Computed values

formula & space group & method & result \\
\hline
Ti2CuO & P4/nmm & r2SCAN meta-GGA & mass density 6.19 g/cc; formation energy with respect to competing phases 55 meV per atom; cohesive energy Ec 5.47 eV/atom; density of states at the Fermi level 0.45 per eV per atom \\
CsNaHf2Ta32Bi4 & P4/mmm & r2SCAN+rVV10 & mean atomic volume 20 Å3/atom \\
MgSnBi2 & I-42d & r2SCAN+rVV10 & rigidity modulus 13 GPa; Young's modulus of elasticity 36 GPa \\
YAgTe2 & P3m1 & r2SCAN+rVV10 & E_f -1.1 eV/atom \\